With DFT (LDA), we obtain for Ga4AlInN6 (R3, no. 146) (remark: doubtful: it includes the strain energy of another functional's geometry) a ΔE_f of -0.77 eV atom⁻¹. Calculations on NaYZn2Ga2 (P-3m1) with SevenNet-l3i5 (machine-learned potential) yield a ΔE_f of -0.33 eV atom⁻¹. Calculations on CuTl5 (P4/mmm, no. 123) with DFT-HSE06 yield a density of states within about 0.2 eV of the Fermi energy of 0.394 states/eV per atom. With DFT-r2SCAN, we obtain for Ti3Rh6MnFe2 (C2/m, no. 12) (remark: not the ground state; doubtful) an average volume per atom of 14.0 A^3/atom.